| formula | space group | case | theory | remark | result |
|---|---|---|---|---|---|
| Pb5As | R32 | fixed Pb5Sb cell | PBEsol | - | mean NN distance 3.419 Å; average distance from the As site to its 12 nearest neighbors 3.447 Å |
| Mo2W3 | C2/m | on the lattice of Nb2W3 | PBEsol | - | mean NN distance 2.760 Å; average distance from the Mo site to its 14 nearest neighbors 2.949 Å |
| ordered In0.25Sc0.5Ga0.25N | I-4m2 | strained +1.5% in shear between [100] and [001] | PBE | - | mean NN distance 2.171 Å; shortest bond length from In to its first coordination sphere 2.265 Å; distance from indium to the furthest atom in its first coordination sphere 2.306 Å |
| NiCoRuGe6 | P3m1 | strained +3.6% in shear between [1-100] and [0001] | PBEsol | - | mean NN distance 2.430 Å; shortest bond length from Ru to its first coordination sphere 2.475 Å; distance from ruthenium to the furthest atom in its first coordination sphere 2.591 Å |
| GeWO5 | Pm | fixed SnWO5 cell | PBE | - | mean NN distance 1.848 Å; average distance from the Ge site to its 5 nearest neighbors 2.031 Å |
| baddeleyite-type TiO2 | - | strained +1.5% in shear between [001] and [010] | r2SCAN | - | mean NN distance 1.917 Å; shortest bond length from Ti to its first coordination sphere 1.876 Å; distance from titanium to the furthest atom in its first coordination sphere 2.223 Å |
| ZrTaC2 | Pmm2 | +1% biaxial strain in the (010) plane, other dimensions held | PBE | - | mean NN distance 2.295 Å; shortest bond length from Ta to its first coordination sphere 2.249 Å; distance from tantalum to the furthest atom in its first coordination sphere 2.302 Å |
| SbNbO4 | P-1 | fixed AsNbO4 cell | r2SCAN | - | mean NN distance 1.923 Å; average distance from the Sb site to its 3 nearest neighbors 2.068 Å |
| Ga2Si2O7 | C2/c | fixed Al2Si2O7 cell | PBEsol | - | mean NN distance 1.654 Å; average distance from the Ga site to its 5 nearest neighbors 1.896 Å |
| scheelite-type ReNaO4 | - | under biaxial strain of +3.6% in the (001) plane, other dimensions fixed | PBEsol | - | mean NN distance 1.881 Å; shortest bond length from O to its first coordination sphere 1.752 Å; distance from oxygen to the furthest atom in its first coordination sphere 1.752 Å |
| HfSnNa2O4 | Cm | fixed Cu2SnHfO4 cell | rev-vdW-DF2 | - | mean NN distance 2.086 Å; average distance from the Na site to its 4 nearest neighbors 2.234 Å |
| AlTi2Hf2N3 | P-3m1 | under biaxial strain of +1.5% in the (0001) plane, other dimensions fixed | PBEsol | - | mean NN distance 2.258 Å; shortest bond length from N to its first coordination sphere 2.099 Å; distance from nitrogen to the furthest atom in its first coordination sphere 2.262 Å |
| YMn2Ge2C | P4/mmm | +2.25% shear strain between [100] and [001] | PBE | - | mean NN distance 2.250 Å; shortest bond length from Mn to its first coordination sphere 1.958 Å; distance from manganese to the furthest atom in its first coordination sphere 1.959 Å |
| Cr2GaAs | P21 | +2.25% shear strain between [100] and [010] | PBEsol | - | mean NN distance 2.383 Å; shortest bond length from Ga to its first coordination sphere 2.440 Å; distance from gallium to the furthest atom in its first coordination sphere 3.026 Å |
| ordered Ge0.75Si0.25 | P-4m2 | strained +1.5% in shear between [100] and [001] | PBEsol | - | mean NN distance 2.418 Å; shortest bond length from Ge to its first coordination sphere 2.407 Å; distance from germanium to the furthest atom in its first coordination sphere 2.460 Å |
| SnGe5N8 | R-3m | +2% uniaxial strain along [1-100], other dimensions held | PBE | - | mean NN distance 1.977 Å; shortest bond length from Ge to its first coordination sphere 1.923 Å; distance from germanium to the furthest atom in its first coordination sphere 2.081 Å |
| GeBi2Sb2Te7 | P-3m1 | under biaxial strain of -3.6% in the (0001) plane, other dimensions fixed | rev-vdW-DF2 | - | mean NN distance 3.008 Å; shortest bond length from Bi to its first coordination sphere 3.035 Å; distance from bismuth to the furthest atom in its first coordination sphere 3.200 Å |
| MoHfN2 | P-6m2 | strained +4.5% in shear between [11-20] and [1-100] | PBEsol | - | mean NN distance 2.074 Å; shortest bond length from Hf to its first coordination sphere 2.078 Å; distance from hafnium to the furthest atom in its first coordination sphere 2.191 Å |
| ordered Hf0.75Zr0.25O2 | P1 | strained +0.75% in shear between [010] and [001] | PBEsol | - | mean NN distance 2.069 Å; shortest bond length from Zr to its first coordination sphere 2.050 Å; distance from zirconium to the furthest atom in its first coordination sphere 2.254 Å |
| NbTe2 | - | sheet | PBE | - | mean NN distance 2.817 Å; thickness between the outermost atoms 3.686 Å; cell parameter a 3.690 Å; average distance from the Te site to its 3 nearest neighbors 2.817 Å |
| Hg3S2Se | Cm | fixed Cd3S2Se cell | r2SCAN | - | mean NN distance 2.565 Å; average distance from the Hg site to its 4 nearest neighbors 2.586 Å |
| BaSrBi6 | P4/mmm | -3% uniaxial strain along [100], other dimensions held | PBEsol | - | mean NN distance 3.483 Å; shortest bond length from Sr to its first coordination sphere 3.476 Å; distance from strontium to the furthest atom in its first coordination sphere 3.539 Å |
| Tl2ZnSiS4 | C2/m | on the lattice of Tl2ZnTiS4 | PBE | - | mean NN distance 2.534 Å; average distance from the Si site to its 6 nearest neighbors 2.388 Å |
| Mo2Nb | P-3m1 | under biaxial strain of +3.6% in the (0001) plane, other dimensions fixed | r2SCAN | - | mean NN distance 2.790 Å; shortest bond length from Mo to its first coordination sphere 2.790 Å; distance from molybdenum to the furthest atom in its first coordination sphere 2.858 Å |
| Bi2Pt3 | P-3m1 | - | PBE | doubtful | mean NN distance 2.776 Å; cell parameter a 4.515 Å |
| β-Si3N4 | - | strained +1.5% in shear between [11-20] and [1-100] | PBEsol | - | mean NN distance 1.736 Å; shortest bond length from Si to its first coordination sphere 1.732 Å; distance from silicon to the furthest atom in its first coordination sphere 1.744 Å |
| MnPt | P4/mmm | strained +3% in shear between [100] and [001] | PBE | - | mean NN distance 2.693 Å; shortest bond length from Mn to its first coordination sphere 2.693 Å; distance from manganese to the furthest atom in its first coordination sphere 2.795 Å |
| TaWS3Te | - | sheet | r2SCAN | - | mean NN distance 2.474 Å; thickness between the outermost atoms 3.477 Å; cell parameter a 3.362 Å; lattice parameter b 5.813 Å; average distance from the Ta site to its 6 nearest neighbors 2.517 Å |
| TaHf2S2Se4 | - | sheet, +1.5% equibiaxial in-plane strain | PBEsol | - | mean NN distance 2.566 Å; thickness between the outermost atoms 3.212 Å; shortest bond length from Ta to its first coordination sphere 2.466 Å; distance from tantalum to the furthest atom in its first coordination sphere 2.615 Å |
| SnBaAu2O4 | P-3m1 | fixed Au2PbSnO4 cell | PBE | - | mean NN distance 2.066 Å; average distance from the Ba site to its 6 nearest neighbors 2.545 Å |
| Zr2Si | I4/mcm | on the lattice of Ta2Si | PBEsol | - | mean NN distance 2.603 Å; average distance from the Zr site to its 15 nearest neighbors 3.004 Å |
| ordered AlAs0.125P0.125Sb0.75 | Amm2 | strained +1.8% in shear between [001] and [100] | r2SCAN | - | mean NN distance 2.545 Å; shortest bond length from P to its first coordination sphere 2.404 Å; distance from phosphorus to the furthest atom in its first coordination sphere 2.458 Å |